Calculated properties

compound & symmetry & case & theory & remark & result \\
\hline
Ti2Ir2Co2ZnGa & P-4m2 & Li substituting for Zn, 1 in 4 & r2SCAN+rVV10 & - & density of states within about 0.4 eV of the Fermi level 0.348 states/eV per atom; spin polarisation near the Fermi level 44.93 %; net spin moment of the cell 3.688 μB; largest spin moment on one atom 1.044 μB \\
NiAs-type TiSe & P63/mmc & - & GFN1-xTB (tight binding) & - & density of states within about 0.4 eV of the Fermi level 3.800 states/eV per atom \\
CsKZn2SbP & C2/m & - & PET-MAD-S 1.6 (machine-learned potential) & - & transverse speed of sound in a polycrystal 2.347 km/s; elastic Debye temperature 249.4 K \\
PtNi6Ge & P-6m2 & neutral Ni vacancy (site 1 of 2), 24-atom cell, from the pure elements & HSE & doubtful: it includes the strain energy of another functional's geometry & defect formation energy 0.76 eV \\